DFT results

- hydrogenated amorphous silicon carbonitride (SiCN:H) with 39% H (modelled as Si36N22C28H54), reaction Si-N + H2 → Si-H + H-N of one molecule with one Si-N bond, at one 1.73 Å bond picked as typical, with the attacked Si bonded to 2 N and 2 C, and the leaving N to 1 H and 2 Si at angles of 121° and 123° to the bond: r²SCAN on r²SCAN+rVV10 geometries (remark: not checked against measurements; the glass is a bond-switching model) energy of the unreacted molecule adjacent to the bond vs. the isolated molecule and guest-free glass 0.04 eV